DFT results

According to r²SCAN, an O atom (bonded to 1 In and 2 Ga; 2.83 Å from the defect) at an O vacancy holding one H (charge +1; as H on metal; the missing O was bonded to 3 In and 1 Ga; nearest metals In at 2.1 Å, Ga at 2.1 Å, In at 2.4 Å, In at 2.6 Å and In at 3.3 Å) in amorphous In-Ga oxide (In:Ga = 2:1) (remark: such values missed their lab check; a learned potential made the glass) has a ¹⁷O quadrupole coupling constant (C_Q) of 5.96 MHz and a quadrupolar asymmetry parameter η$_Q$ of 0.62.

According to ωB97M-V//r2SCAN+rVV10, AlMe3 adsorbed on AlN(0001), with OH on three in four of the top Al atoms and H2O on the rest (coverage 1.00 per nm², intact) (remark: not checked against measurements; the slab has an unscreened polarization field; counts from the monomer, though the vapour can be largely dimers; the surface is metastable, as it has a lower form) has a ΔE$_{ads}$ (negative means binding) of -1.30 eV.

At the scalar-relativistic Hartree-Fock level, a pair of neutral Ga and Zr atoms in vacuum (lowest potential curve found, separated-atom asymptote set to zero) (remark: not checked against measurements) shows an interatomic potential at 2.2 Å of 0.451 eV and an interatomic potential at 2.4 Å of -0.439 eV.

At the transition-state theory on rev-vdW-DF2//r2SCAN+rVV10 level, the etch step CH3F(g) → CH3 (on 2 Ni) + F (on 1 Si) (CH3F breaking its C-F bond) on adsorbate-free NiSi(010) (space group Pnma, shortest lattice parameter b) (A = 1.13 nm² per surface cell) (remark: not checked against measurements; the surface is metastable, as it has a lower form) shows a base-10 logarithm of the forward rate per unoccupied site in s⁻¹, from the gas at 1 Torr, 25 °C of -1.9, a base-10 logarithm of the forward rate per unoccupied site in s⁻¹, from the gas at 1 Torr, 250 °C of 0.1, a base-10 logarithm of the forward rate per unoccupied site in s⁻¹, from the gas at 1 Torr, 600 °C of 1.4, a log10(k/s⁻¹) from the adsorbed state at 25 °C of 5.1 and a log10(k/s⁻¹) from the adsorbed state at 250 °C of 8.2.

According to PBEsol ΔSCF on r2SCAN+rVV10 geometries, a surface Hf atom (bonded to 6 O, and to F of the adsorbate; 3.3 Å below the adsorbate-free surface's top heavy atom; one of 2 alike) beside reacted F2 (split into 2 × F (on Hf)) on amorphous HfO$_2$ surface with OH at an areal density of 6.7 nm⁻² (adsorbed at an areal density of 0.84/nm²) (remark: its lab check passed, but had no case like this; one small patch, and a learned potential made the glass; other products may be lower; less sure for a transition metal in a compound) has a Hf 4f7/2 BE shift from the substrate signal of 0.28 eV.

At the HSE06 on r2SCAN+rVV10 geometries level, monoclinic P21/c HfO$_2$ with 9.38% cation-site Be doping and 4.69% of O sites vacant for charge compensation (zero pressure, one Hf$_{29}$Be$_3$O$_{61}$ SQS) (remark: not checked against measurements; the polar phase is strongly distorted; a more distorted form of the stress-free polar phase is lower) shows an energy relative to the polar o-phase (Pca2_1) of -84.4 meV per formula unit.

According to r2SCAN+rVV10, atomic S adsorbed on Si0.5Ge0.5(100)-(2×1), with one H on each dimer atom (areal density of adsorbates: 0.82 nm⁻²) (remark: one random arrangement of the alloy; a bond of the surface opens) has a shortest adsorbate–surface S–Ge distance of 2.26 Å and a shortest adsorbate–surface S–Si distance of 2.15 Å.

According to ωB97M-V//ωB97X-D3(BJ), gaseous OsF5 (name: osmium pentafluoride) has a 2S+1 (ground state) of 4.